Computed values

Within r²SCAN+rVV10, trigonal AlSiTe₃ in P3̄1m, trigonal (temperature: 300 K) is found to have a median vg (heat carriers, highest-κ direction) of 1.7 km s⁻¹ and a median phonon lifetime (heat-carrying modes, κ_max direction) of 18 ps. monoclinic Cu₂HgSiSe₃S in Cm, monoclinic was studied in r²SCAN, where its second-order elastic constant C46 equals -0.7 GPa. Within r²SCAN+U and HSE06, Bi2MnInO6 in P1 is found to have a maximum longitudinal piezoelectric coefficient e33* of 3.58 C m⁻², a maximum longitudinal piezoelectric strain coefficient of 31.4 pC/N, a maximum piezoelectric strain constant in shear of 53.6 pC/N, an absolute value of the hydrostatic piezoelectric modulus dh of 28.5 pC/N, a longitudinal g_max of 135 mV m/N and a highest thickness coupling coefficient k_t² of 23.8 %. Within r²SCAN+SOC, holes in tetragonal AgGaGeSe₄ in I4̄, tetragonal is found to have a S (900 K, doping 1e+18 cm⁻³) of 812 μV/K, a S (900 K, doping 1e+19 cm⁻³) of 614 μV/K, a S (900 K, doping 1e+20 cm⁻³) of 415 μV/K and a S (900 K, doping 1e+21 cm⁻³) of 214 μV/K. Within r²SCAN, trigonal W₂MoSe₄S₂ in P3m1, trigonal (remark: signs depend on the cell's orientation) is found to have a NLO coefficient d22 of -19.6 pm/V, a NLO coefficient d33 of -4.24 pm/V and a NLO coefficient d31 of 3.47 pm/V. Within r²SCAN+rVV10, monoclinic potassium thiobenzoate in C2/c, monoclinic is found to have a vibrational free energy F_vib at T = 50 K of 185 meV atom⁻¹, a vibrational free energy F_vib at T = 100 K of 183 meV atom⁻¹, a vibrational free energy F_vib at T = 200 K of 176 meV atom⁻¹, a vibrational free energy F_vib at T = 298 K of 164 meV atom⁻¹, a vibrational free energy F_vib at T = 600 K of 106 meV atom⁻¹ and a vibrational free energy F_vib at T = 1000 K of -9 meV atom⁻¹. Within HSE06, Mg4Te3Se in R3m is found to have an optical dielectric constant of 4.79, an index of refraction of 2.19, a refractive index anisotropy (Δn) of 0.002, a reflectance R (hν < Eg) of 0.139 and an electronic contribution to the polarizability of 33.5 Å³ per formula unit. tetragonal Sc₄RhPd₃ in P4/mmm, tetragonal was studied in r²SCAN, where its plasma energy ħω_p along a equals 5.8 eV and its ωp (E ∥ c) equals 5.9 eV. Electrons in AgPtAsS2 in Cmc21 was studied in r²SCAN+SOC (remark: The undoped crystal's own electrons and holes change the coefficient by 10 μV/K or more up to 10¹⁸ per cm³ at 300 K, up to 10¹⁹ at 600 K and up to 10²⁰ at 900 K, and the second set's often at heavier doping and lower temperature too. Those values hang on the gap, and on giving electrons and holes the same relaxation time. r2SCAN usually makes a gap too narrow. HSE06 gives these bands a gap of 0.69 eV), where its S (600 K, doping 1e+18 cm⁻³) equals -127 μV/K, its S (600 K, doping 1e+19 cm⁻³) equals -265 μV/K, its S (600 K, doping 1e+20 cm⁻³) equals -215 μV/K and its S (600 K, doping 1e+21 cm⁻³) equals -97 μV/K. Within r²SCAN, MgHgS2 in R3m is found to have a maximum phonon frequency of 382 cm⁻¹, a maximum ωLO(Γ) of 381 cm⁻¹, an average phonon frequency of 195 cm⁻¹, a first-moment Debye temperature of 375 K, a largest phonon band gap of 15 cm⁻¹ and a phonon zero-point energy EZP of 36.3 meV atom⁻¹. Within r²SCAN, tetragonal Zn₃BeSe₄ in I4̄2m, tetragonal is found to have a second-order elastic constant C11 of 99.7 GPa, a second-order elastic constant C12 of 53.6 GPa, a second-order elastic constant C13 of 53.7 GPa, a second-order elastic constant C33 of 98.5 GPa, a second-order elastic constant C44 of 46.9 GPa and a second-order elastic constant C66 of 47.1 GPa. orthorhombic Mg₂BN₂Cl in Pbca, orthorhombic was studied in r²SCAN, where its theoretical minimum direct band gap equals 4.39 eV. triclinic BaSi₇P₁₀ in P1, triclinic was studied in r²SCAN (remark: signs depend on the cell's orientation), where its piezoelectric tensor component e31 equals 0.05 C m⁻², its piezoelectric tensor component e32 equals 0.08 C m⁻², its piezoelectric tensor component e33 equals -0.27 C m⁻², its piezoelectric tensor component e34 equals -0.12 C m⁻², its piezoelectric tensor component e35 equals -0.06 C m⁻² and its piezoelectric tensor component e36 equals -0.09 C m⁻². Electron carriers in rhombohedral SrBi₂O₄ in R3̄m, rhombohedral was studied in HSE06+SOC, where its S (300 K, doping 1e+18 cm⁻³) equals -705 μV/K, its S (300 K, doping 1e+19 cm⁻³) equals -507 μV/K, its S (300 K, doping 1e+20 cm⁻³) equals -309 μV/K and its S (300 K, doping 1e+21 cm⁻³) equals -115 μV/K. Within HSE06+SOC, electron carriers in tetragonal CdBeSe₂ in I4̄2d, tetragonal is found to have a S (300 K, doping 1e+18 cm⁻³) of -280 μV/K, a S (300 K, doping 1e+19 cm⁻³) of -111 μV/K and a S (300 K, doping 1e+20 cm⁻³) of -29 μV/K. rhombohedral Sr₅Ca₃Te₈ in R3̄m, rhombohedral (temperature: 300 K) was studied in r²SCAN+rVV10, where its wavenumber below which modes carry 50% of the heat in a polycrystal with 100 nm grains equals 58 cm⁻¹ and its wavenumber below which modes carry 90% of the heat in a polycrystal with 100 nm grains equals 95 cm⁻¹. monoclinic Pd(SeO₃)₂ in P2₁/c, monoclinic (temperature: 300 K) was studied in r²SCAN, where its median velocity of phonons carrying heat along the worst-conducting direction equals 1.8 km s⁻¹ and its median τph (heat carriers, lowest-κ direction) equals 31 ps. Within r²SCAN+U+rVV10 and HSE06, monoclinic CsTi(C₂O₄)₂·5H₂O in P2₁/m, monoclinic is found to have an optical dielectric constant of 2.60, a lattice contribution to the permittivity ε_latt of 2.82, an index of refraction of 1.61, a refractive index anisotropy (Δn) of 0.265, a reflectance R (hν < Eg) of 0.055 and an electronic contribution to the polarizability of 23.3 Å³ per formula unit. Within r²SCAN, Mg2MnIn3S8 in C2/m (at 600 K) is found to have a lattice thermal conductivity κL of 2.2 W m⁻¹ K⁻¹, a phonon thermal conductivity of the isotopically pure crystal of 2.2 W m⁻¹ K⁻¹, a phonon thermal conductivity for a grain size of 100 nm of 1.5 W m⁻¹ K⁻¹, a phonon thermal diffusivity of 1.2 mm²/s, a CV/V of 1.85 MJ/(m³ K) and a heat-capacity-weighted anharmonic linewidth-to-frequency ratio in percent of 5.1. Within r²SCAN, orthorhombic AgTaP₂O₆(P₂O₇) in P2₁2₁2₁, orthorhombic (remark: without LO-TO splitting) is found to have a highest Γ-point phonon frequency of 1336 cm⁻¹. tetragonal Zr₄NbC₅ in I4/mmm, tetragonal was studied in r²SCAN, where its root mean square atomic displacement (Zr, ∥ c, 298 K) equals 0.049 Å, its root-mean-square displacement of zirconium perpendicular to the c axis at 298 K equals 0.048 Å, its root mean square atomic displacement (Nb, ∥ c, 298 K) equals 0.052 Å, its root-mean-square displacement of niobium perpendicular to the c axis at 298 K equals 0.069 Å, its root mean square atomic displacement (C, ∥ c, 298 K) equals 0.060 Å and its root-mean-square displacement of carbon perpendicular to the c axis at 298 K equals 0.061 Å. Within r²SCAN+SOC, electron carriers in orthorhombic LiTbO₂ in Pnma, orthorhombic is found to have a S (300 K, doping 1e+18 cm⁻³) of -544 μV/K, a S (300 K, doping 1e+19 cm⁻³) of -350 μV/K, a S (300 K, doping 1e+20 cm⁻³) of -179 μV/K and a S (300 K, doping 1e+21 cm⁻³) of -60 μV/K. Within r²SCAN, hexagonal thallous arsenate in P6₃, hexagonal is found to have a refractive index for light polarized perpendicular to the c axis of 2.046 and a nc of 2.093. Within r²SCAN, trigonal Zn₄MnS₅ in P3m1, trigonal (temperature: 300 K) is found to have a κL along a in a single 100 nm grain of 8.1 W m⁻¹ K⁻¹, a κL ∥ b (within one 100 nm grain) of 8.1 W m⁻¹ K⁻¹ and a lattice thermal conductivity along the c axis within a single 100 nm grain of 4.8 W m⁻¹ K⁻¹.